{"compound": "alpha-BaAl2Ge2", "method": "r²SCAN", "Ba 5d partial density of states at the Fermi level per eV per Ba atom": 0.046, "Al 3p partial density of states at the Fermi level per eV per Al atom": 0.016, "Ge 4s partial density of states at the Fermi level per eV per Ge atom": 0.003, "Ge 4p partial density of states at the Fermi level per eV per Ge atom": 0.072}
{"compound": "Eu4LuSn3S12", "space_group": "Pmc2_1", "method": "r²SCAN", "S 3p partial density of states at the Fermi level per eV per S atom": 0.042}